DFT results

## orthorhombic CuGeO3 (Pmma), Te substituting for Ge, 1 in 6
MS-PBEl results
remark: not the ground state; doubtful: it includes the strain energy of another functional's geometry
substitution energy E_sub: 2.1 eV

## alpha-BeO, platinum dopant on a beryllium site (Pt_Be), 1 of 18 replaced
PBEsol results
remark: doubtful: two programs disagree under PBEsol
largest atomic spin magnetic moment: 1.185 Bohr magnetons

## ZrCuSi2 (P4/nmm), neutral Zr vacancy, 32-atom cell, from the pure elements
PBEsol results
energy of formation: 4.9 eV

## Ta2MnSe4 (No. 2), molybdenum dopant on a manganese site (Mo_Mn), 1 of 4 replaced
PBEsol results
N(E) within ~0.4 eV of EF: 0.445 states/eV per atom
spin polarization near EF: 0.13 %
total magnetic moment per cell: 3.54 Bohr magnetons
largest atomic spin magnetic moment: 3.841 Bohr magnetons

## TiMoC (No. 160), chromium dopant on a molybdenum site (Cr_Mo) (site 2 of 2), 1 of 8 replaced
r2SCAN results
substitution energy E_sub: 0.7 eV

## AgBC4N4 (No. 215)
GW (G0W0 from r2SCAN) results
calculated band gap Eg: 7.6 eV

## (111)-oriented TiRh3 surface (No. 221), film thickness 8.8 Å
HSE06 results
vacuum work function: 4.6 eV

## La2AgP2O (C2/m)
PBEsol results
Hill-averaged shear modulus GH: 33.91 GPa
Young's modulus (Voigt–Reuss–Hill average): 90.09 GPa
Voigt-Reuss-Hill Poisson ratio ν_VRH: 0.329
longitudinal sound velocity vl (polycrystalline): 4.588 km s⁻¹
polycrystalline shear wave velocity: 2.319 km s⁻¹
θD from elastic constants: 283.5 K